monoclinic HfO₂ in P2₁/c, Ca_Hf–Ti_Hf complex | PBE0 | E_b (Ca_Hf[−2] + Ti_Hf[0] -> (Ca_Hf–Ti_Hf)[−2], positive = bound) 0.35 eV | E_b (Ca_Hf[−2] + Ti_Hf[−1] -> (Ca_Hf–Ti_Hf)[−3], positive = bound) -0.31 eV